Formula  Symmetry  System  Method  Remark  Result
monoclinic O₂Zr  P2₁/c  N–N defect pair (N(O)–N(O)), charge -1, spin 1/2, on the O site with 4 Zr at a mean 2.21 Å and the O site with 4 Zr at a mean 2.21 Å, about Ci symmetry, nucleus: O with 3 Zr at 2.05 to 2.17 Å, 3.01 Å from the atom with the most spin, mean of 2 alike  r2SCAN on HSE06 geometries  this charge is never the stable one; in a test radical the isotropic part was over 25% off the all-electron value  a_iso(¹⁷O) -2.55 MHz; ¹⁷O anisotropic HFCC A_aniso (A∥ = A_iso + 2A_aniso) -2.11 MHz
amorphous In-Ga-Zn oxide (In:Ga:Zn = 1:2:1)  -  O atom (bonded to 2 Ga and 1 Zn; 3.50 Å from the defect) at an O vacancy holding one H (charge -1; as H on metal; the missing O was bonded to 1 In, 1 Ga and 1 Zn; nearest metals Zn at 1.7 Å, Ga at 1.9 Å, In at 2.6 Å, Ga at 3.0 Å and Ga at 3.4 Å)  HSE06 on r2SCAN geometries  such values missed their lab check; a learned potential made the glass; it may ionize in a larger cell; metals trap two of the electrons, and in HSE06 such forms are almost never as stable as charge +1  oxygen-17 quadrupolar coupling C_Q 5.26 MHz
SiHCl₃ on the bare (110) surface of rutile TiO₂  -  molecular adsorption, coverage 0.87 nm⁻²  r2SCAN+rVV10  at best metastable, as a reacted form is lower in r2SCAN+rVV10  net QTAIM charge of the adsorbate 0.06 e; vacuum-level change caused by the adsorbate -0.49 eV
GaN  -  interstitial Ru (Ruᵢ), charge +1, spin 1/2, about Cs symmetry, nucleus: Ga with 4 N at 1.84 to 2.14 Å and 1 Ru at 2.28 Å, 2.28 Å from the atom with the most spin, mean of 2 alike  DD-PBE0 on HSE06 geometries  this charge is never the stable one  e²qQ/h for ⁶⁹Ga -68.7 MHz; net unpaired spin inside the atomic Voronoi polyhedron 0.002 electrons
the reactant complex of the gas-phase abstraction MoH2(EtCp)2 + OH → MoH(EtCp)2 + H2O  -  doublet  PBE0-D3(BJ)//ωB97X-D3(BJ)  not checked against measurements  enthalpy at 298 K with respect to the infinitely separated reactants -132.1 kJ/mol
amorphous In-Ga-Zn-O (In:Ga:Zn = 2:1:2)  -  O atom (bonded to 1 In, 1 Ga and 1 Zn; to 2 In, 1 Ga and 1 Zn without the defect; 2.43 Å from the defect) at an O vacancy holding two H (charge +2; as one H on metal and a hydroxyl; the missing O was bonded to 2 In and 1 Zn; nearest metals In at 1.8 Å, Zn at 2.5 Å, Zn at 2.7 Å, In at 2.8 Å and Zn at 3.2 Å)  LAK on r2SCAN geometries  such values missed their lab check; a learned potential made the glass; the structure isn't a minimum in HSE06; includes a lasting rearrangement of the glass  oxygen-17 quadrupolar coupling C_Q 4.13 MHz
diamond cubic Si  Fd-3m  S on Si's site next to interstitial H, in its lowest form at each charge  r²SCAN  -  algebraically smallest eigenvalue of Pij, the elastic dipole tensor, in the 0 charge state (positive if the crystal expands) 2.0 eV; intermediate eigenvalue of the elastic dipole tensor in charge state 0 (positive for lattice expansion) 2.0 eV; maximum eigenvalue of the elastic dipole tensor Pij for q = 0 (positive = expansive) 3.8 eV
amorphous Al₂O₃ with 7.2 OH groups/nm²  -  surface Al atom (bonded to 4 O; 3.0 Å below the adsorbate-free surface's top heavy atom) beside reacted Zr(NEtMe)4 (turned into C12H33N4Zr (with H from the slab, on O)), at a coverage of 0.45/nm²  r2SCAN on r2SCAN+rVV10 geometries  one small patch, and a learned potential made the glass; the surface is metastable, as it has a lower form; other products may be lower  Q_Bader of Al (ground state) 2.48 e; final-state partial charge on Al from Bader analysis, including the charge of the core hole 2.94 e